Calculated properties

TM predicts that N substituting for C (next to 3 Mo and 1 Ta) in TaMoSiC3 (P3m1) (1 in 12) (remark: doubtful: it includes the strain energy of another functional's geometry) has a substitution energy E_sub of -1.62 eV.
PET-OMat-S (machine-learned potential) gives substitutional mercury on the aluminum site (site 2 of 3) in La2PtCu3Al4 (C222, orthorhombic) (1/12 substitution) a substitution energy E_sub of 0.70 eV.
hybrid DFT (HSE06) gives Pb substituting for Y in YAlO3 (Pnma) (1 in 8) (remark: doubtful: it includes the strain energy of another functional's geometry) a substitution energy E_sub of 8.45 eV.
hybrid DFT (HSE06) predicts that substitutional iron on the manganese site in Cd2MnHgTe4 (Pmm2, orthorhombic) (1/4 substitution) (remark: doubtful: it includes the strain energy of another functional's geometry) has a substitution energy E_sub of 0.80 eV.
revTPSS predicts that substitutional arsenic on the oxygen site (site 1 of 4) in MgNiP2O7 (C2, monoclinic) (1/21 substitution) (remark: doubtful: it includes the strain energy of another functional's geometry) has a substitution energy E_sub of 6.68 eV.
hybrid DFT (HSE06) gives Sb substituting for Mg in MgCu2SiS4 (Pmn21) (1 in 4) (remark: doubtful: it includes the strain energy of another functional's geometry) a substitution energy E_sub of 4.48 eV.
DFT (r2SCAN) predicts that substitutional tungsten on the tantalum site in TaCoSi (F-43m, cubic) (1/8 substitution) has a substitution energy E_sub of 1.80 eV.
hybrid DFT (HSE06) gives substitutional nickel on the platinum site (11-fold site) in Pt2Ge (P31m, trigonal) (1/18 substitution) a substitution energy E_sub of 0.39 eV.
SOGGA predicts that substitutional iridium on the arsenic site (3-fold site) in arsenic selenide (C2/m, monoclinic) (1/12 substitution) (remark: doubtful: it includes the strain energy of another functional's geometry) has a substitution energy E_sub of 0.68 eV.
TM gives substitutional rhodium on the silicon site in B20 cobalt monosilicide (P213, cubic) (1/16 substitution) (remark: doubtful: it includes the strain energy of another functional's geometry) a substitution energy E_sub of 2.84 eV.
hybrid DFT (HSE06) predicts that substitutional iodine on the selenium site in Zn7S4Se3 (R3, rhombohedral) (1/6 substitution) (remark: doubtful: it includes the strain energy of another functional's geometry) has a substitution energy E_sub of 2.70 eV.
DFT (r2SCAN) predicts that substitutional yttrium on the indium site in L12 Pt3In (1/8 substitution) (remark: doubtful) has a substitution energy E_sub of -2.56 eV.
hybrid DFT (HSE06) gives Cl substituting for Se (site 4 of 4) in TiSnPt2Se8 (P-1) (1 in 16) (remark: doubtful: it includes the strain energy of another functional's geometry) a substitution energy E_sub of -1.01 eV.
r²SCAN-L gives substitutional zirconium on the potassium site in potassium niobate (Pm, monoclinic) (1/6 substitution) (remark: doubtful: it includes the strain energy of another functional's geometry) a substitution energy E_sub of 0.23 eV.
DFT-PBEsol gives Br substituting for Te in ScPd5Te (P4/mmm) (1 in 4) a substitution energy E_sub of 1.32 eV.
SOGGA gives substitutional lead on the lithium site (next to 1 As, 3 Li and 2 Sb) in Cs2Li4AsSb (Pmm2, orthorhombic) (1/16 substitution) (remark: doubtful) a substitution energy E_sub of 1.39 eV.
PET-OMat-S (machine-learned potential) gives substitutional cobalt on the copper site in BaCuBiSe3 (P-1, triclinic) (1/6 substitution) a substitution energy E_sub of 0.78 eV.
PET-OMat-S (machine-learned potential) predicts that Zn substituting for Mg (site 1 of 3) in Ca6Mg5Al (C2/m) (1 in 10) has a substitution energy E_sub of -0.26 eV.
SG4 gives Cd substituting for Au in BaAuCu (P-6m2) (1 in 8) (remark: doubtful: it includes the strain energy of another functional's geometry) a substitution energy E_sub of 0.85 eV.
BEEF-vdW gives substitutional silicon on the germanium site (3-fold site) in La3Co2Ge4 (C2/m, monoclinic) (1/12 substitution) (remark: doubtful: it includes the strain energy of another functional's geometry) a substitution energy E_sub of -0.11 eV.
r²SCAN+rVV10 predicts that substitutional lutetium on the barium site (7-fold site) in β-K2SO4-type barium orthosilicate (1/8 substitution) has a substitution energy E_sub of 2.08 eV.
DFT (LDA) predicts that substitutional hafnium on the zirconium site in ZrNi4P2 (P42/mnm, tetragonal) (1/4 substitution) (remark: doubtful: it includes the strain energy of another functional's geometry) has a substitution energy E_sub of 0.28 eV.
hybrid DFT (HSE06) predicts that substitutional yttrium on the hafnium site in Hf4AlP (P4/mcc, tetragonal) (1/16 substitution) has a substitution energy E_sub of 0.87 eV.
r²SCAN+rVV10 predicts that substitutional zirconium on the niobium site in NbVO5 (Pnma, orthorhombic) (1/4 substitution) has a substitution energy E_sub of 0.43 eV.
DFT-PBEsol gives substitutional arsenic on the sulfur site in Ag2HgSiS2Se2 (Fmm2, orthorhombic) (1/8 substitution) a substitution energy E_sub of 1.32 eV.
PET-OMat-S (machine-learned potential) predicts that substitutional palladium on the scandium site in rock-salt scandium monosulfide (1/16 substitution) has a substitution energy E_sub of 1.91 eV.
PET-OMat-S+D3(BJ) (machine-learned potential) predicts that substitutional bismuth on the sulfur site (next to 3 Ga) in Ga7AlSe6S2 (P3m1, trigonal) (1/6 substitution) has a substitution energy E_sub of 2.36 eV.
DFT-PBEsol gives substitutional antimony on the tellurium site in Ga2SeTe2 (Cm, monoclinic) (1/14 substitution) a substitution energy E_sub of 1.03 eV.
DFT (r2SCAN) gives substitutional silicon on the carbon site in MgScZr2C (P4/mmm, tetragonal) (1/6 substitution) a substitution energy E_sub of 2.37 eV.
DFT (r2SCAN) predicts that substitutional niobium on the vanadium site (site 1 of 4) in TiV8Mo3 (P3m1, trigonal) (1/24 substitution) has a substitution energy E_sub of 0.61 eV.
DFT (r2SCAN) predicts that substitutional gold on the iridium site (next to 3 Co and 9 Ir) in Ir3Co (C2/m, monoclinic) (1/27 substitution) (remark: doubtful: it includes the strain energy of another functional's geometry) has a substitution energy E_sub of 1.08 eV.
DFT (r2SCAN) predicts that O substituting for N in In3Ga3N2As4 (Cm) (1 in 6) (remark: doubtful) has a substitution energy E_sub of -1.93 eV.